First-principles data

monoclinic Hf₆ZrCN₆ (space group Cm), sulfur atom occupying a nitrogen lattice site (site 2 of 6), 1 in 18 by HSE03 → DOS within ~0.4 eV of E_F 0.253 states/eV per atom
monoclinic In₃Ga₃N₅As (space group Cm), sulfur atom occupying a nitrogen lattice site (site 4 of 5), 1 in 15 by r²SCAN-L → DOS within ~0.4 eV of E_F 0.091 states/eV per atom
orthorhombic HfTi₃Si₄ (space group Pmc2₁), neutral titanium-site vacancy (site 1 of 2), 32-atom cell by r²SCAN+SOC → DOS within ~0.4 eV of E_F 0.433 states/eV per atom
monoclinic Nb₄MoGe₃ (space group C2/c), neutral antisite germanium on the molybdenum sublattice, 32-atom cell by GGA-PBEsol → DOS within ~0.4 eV of E_F 0.575 states/eV per atom